formula; case; method; remark; E_seg, energy with the dopant at the segregated site minus that with it at the film center [eV per Sr]
free-standing (-111) slab of monoclinic (P21/c) Hf0.5Zr0.5O2 with 6 cation layers; Hf and Zr in alternate planes, with 2 H2O taken up on each face, doped with 1 Sr for Hf and 1 O vacancy per 44 Å² cell, dopants in the second cation layer at the face with the higher vacuum level before doping; r²SCAN on r²SCAN+rVV10 geometries; the same calculation in r2SCAN+rVV10 missed its lab check; -0.146